DFT results

(101) surface of α-cristobalite SiO2 with 4.9 Q³ silanols/nm², band of the bend of CH bonded to two C and Hf (mixed with the C-C stretch of CH bonded to two C and Hf; the 3rd highest in wavenumber of 5 such; 8 modes per cell) at the reacting site after the step O-Hf(C5H5)2Cl* + H2O → O-Hf(C5H5)2(OH)* + HCl (earlier: HfCp2Cl2 binds at O-H and loses Cl as HCl), 1.6 nm² supercell / r²SCAN+rVV10 (remark: such values missed their lab check in r2SCAN+rVV10; the product may have lower forms) / harmonic wavenumber (intensity-weighted mean): 1075 cm-1 / harmonic wavenumber with D in place of H: 772 cm-1